DFT results

Compound & Method & Remark & Result \\
\hline
amorphous B₄₀Mo₃₄W₁₆Si₁₀ & r2SCAN & a learned potential made the glass; this method failed its lab check & total thermal conductivity at 100 K 1.82 W m⁻¹ K⁻¹; total thermal conductivity at 150 K 2.58 W m⁻¹ K⁻¹; total thermal conductivity at 200 K 3.31 W m⁻¹ K⁻¹; total thermal conductivity at 250 K 4.04 W m⁻¹ K⁻¹; total thermal conductivity at 400 K 6.25 W m⁻¹ K⁻¹; total thermal conductivity at 500 K 7.77 W m⁻¹ K⁻¹ \\
amorphous Mo₄₄B₂₆Zn₁₈Al₁₂ & r2SCAN & a learned potential made the glass; this method failed its lab check & total thermal conductivity at 100 K 1.80 W m⁻¹ K⁻¹; total thermal conductivity at 150 K 2.54 W m⁻¹ K⁻¹; total thermal conductivity at 200 K 3.23 W m⁻¹ K⁻¹; total thermal conductivity at 250 K 3.90 W m⁻¹ K⁻¹; total thermal conductivity at 400 K 5.86 W m⁻¹ K⁻¹; total thermal conductivity at 500 K 7.17 W m⁻¹ K⁻¹ \\
amorphous W₅₇Ti₃₅Zn₈ & r2SCAN & a learned potential made the glass; some cells are partly ordered; this method failed its lab check & total thermal conductivity at 100 K 1.97 W m⁻¹ K⁻¹; total thermal conductivity at 150 K 2.81 W m⁻¹ K⁻¹; total thermal conductivity at 200 K 3.60 W m⁻¹ K⁻¹; total thermal conductivity at 250 K 4.39 W m⁻¹ K⁻¹; total thermal conductivity at 400 K 6.73 W m⁻¹ K⁻¹; total thermal conductivity at 500 K 8.32 W m⁻¹ K⁻¹ \\
amorphous Mo₇₂Ti₁₆Si₁₂ & r2SCAN & a learned potential made the glass; this method failed its lab check & total thermal conductivity at 100 K 2.40 W m⁻¹ K⁻¹; total thermal conductivity at 150 K 3.42 W m⁻¹ K⁻¹; total thermal conductivity at 200 K 4.39 W m⁻¹ K⁻¹; total thermal conductivity at 250 K 5.34 W m⁻¹ K⁻¹; total thermal conductivity at 400 K 8.20 W m⁻¹ K⁻¹; total thermal conductivity at 500 K 10.1 W m⁻¹ K⁻¹ \\
amorphous W₇₇N₁₈Si₅ & r2SCAN & a learned potential made the glass; some cells are partly ordered; this method failed its lab check & total thermal conductivity at 100 K 1.89 W m⁻¹ K⁻¹; total thermal conductivity at 150 K 2.66 W m⁻¹ K⁻¹; total thermal conductivity at 200 K 3.40 W m⁻¹ K⁻¹; total thermal conductivity at 250 K 4.12 W m⁻¹ K⁻¹; total thermal conductivity at 400 K 6.26 W m⁻¹ K⁻¹; total thermal conductivity at 500 K 7.69 W m⁻¹ K⁻¹ \\
amorphous Mo₇₀B₃₀ & r2SCAN & a learned potential made the glass; this method failed its lab check & total thermal conductivity at 600 K 11.6 W m⁻¹ K⁻¹ \\
amorphous Zr₅₄Ca₄₆ & r2SCAN & a learned potential made the glass; the alloy has partly unmixed; this method failed its lab check & total thermal conductivity at 100 K 1.81 W m⁻¹ K⁻¹; total thermal conductivity at 150 K 2.57 W m⁻¹ K⁻¹; total thermal conductivity at 200 K 3.30 W m⁻¹ K⁻¹; total thermal conductivity at 250 K 4.03 W m⁻¹ K⁻¹; total thermal conductivity at 400 K 6.25 W m⁻¹ K⁻¹; total thermal conductivity at 500 K 7.75 W m⁻¹ K⁻¹ \\
amorphous Mo₅₀Ni₅₀ & r2SCAN & a learned potential made the glass; some cells are partly ordered; this method failed its lab check & total thermal conductivity at 100 K 2.74 W m⁻¹ K⁻¹; total thermal conductivity at 150 K 3.91 W m⁻¹ K⁻¹; total thermal conductivity at 200 K 5.02 W m⁻¹ K⁻¹; total thermal conductivity at 250 K 6.10 W m⁻¹ K⁻¹; total thermal conductivity at 400 K 9.37 W m⁻¹ K⁻¹; total thermal conductivity at 500 K 11.6 W m⁻¹ K⁻¹ \\